Formula; Case; Method; Remark; Transition-state energy (relative to the separated reactants) [eV]; Activation barrier (from the adsorbed state) [eV]
bare W(110); "reaction [C5H4N]* + Hf(NEtMe)4 → NEtMe* + [C5H4N]Hf(NEtMe)3* (Hf(NEtMe)4 = tetrakis(ethylmethylamido)hafnium) at a full inhibitor layer of pyridine (bound by pyridine → C5H4N* + ½ H2; 4.7 per nm²), 1.48 nm² cell"; optB88-vdW//r²SCAN+rVV10; "not checked against measurements; a structure isn't fully relaxed; from a constrained structure, not a true saddle"; 5.93; 6.87